Calculated properties

When a vacuum-separated ZrO2 (001) slab containing 5 cation layers and constructed from the monoclinic structure (space group P21/c) (no adsorbates) is calculated with r2SCAN+rVV10 (remark: not checked against measurements), the surface stress along the 5.13 Å cell edge (tensile positive) is 2.79 N/m, the surface stress τ transverse to the 5.13 Å unit-cell edge (τ > 0 tensile) is 4.25 N/m and the absolute shear surface stress along the 5.13 Å lattice vector is 0.02 N/m.
When the pseudomorphic Ag_2ML/W(110) surface is calculated with RPBE (remark: the added element's arrangement is assumed), the work function is 4.14 eV.